Calculated properties

Task: estimate the r2SCAN result for the (11-20) surface plane of ordered Ta0.5Nb0.5C [P-6m2] (film 9.3 angstroms in thickness).
Answer: workfunction 4.06 eV

Task: estimate the MACE-MPA-0 (machine-learned potential) result for GeSc2S4 [I-4m2].
Answer: formation energy -1.33 eV per atom

Task: estimate the PBE result for TiVO4 [I-4m2].
Answer: total magnetic moment per atom 0.17 Bohr magnetons per atom

Task: estimate the PBE result for ordered AlP0.25As0.5Sb0.25 [P3m1].
Answer: lattice parameter a 4.090 Å and unit-cell edge length c 13.47 Å

Q: What does GFN1-xTB (tight binding) give for ordered Ge0.625Si0.375 [P3m1]?
A: The average volume per atom is 23.4 Å³ per atom.

Q: What does WC give for Al5GaNP2As3 [Cm]?
A: The calculated highest occupied to lowest unoccupied eigenvalue gap is 0.083 eV.

Task: estimate the r2SCAN+rVV10 result for a 2D form of MoO3-II (1-layer).
Answer: calculated band-gap energy 2.21 eV
Experimentally, bulk MoO3 (Pnma) has an optical gap of 3.1 eV (commercial sample, approximate, optical absorption edge).

Q: What does r2SCAN give for the (0001) surface plane of rhombohedral In2O3 (film 9.7 angstroms in thickness)?
A: The E_vac − E_CBM is 4.86 eV.
In the lab, In2O3 (Ia-3) shows an electron affinity of 4.5 eV.

Task: estimate the revTPSS result for RbReN2F2 [C2/c] (remark: doubtful).
Answer: m_e* 0.43 m_0

Task: estimate the PBE+D3(BJ) result for a 2D form of CrMn3O8 [R-3m] (1-layer).
Answer: calculated band-gap energy 0.00 eV

Q: What does PBE give for neutral Se on the S site (Se_{S}) (site 2 of 3) in a sheet of SnSSe (supercell of 27 atoms) (remark: doubtful)?
A: The VBM depth below vacuum is 6.05 eV.

Task: estimate the PBE result for BiAlO3 [C2/m].
Answer: calculated band-gap energy 1.44 eV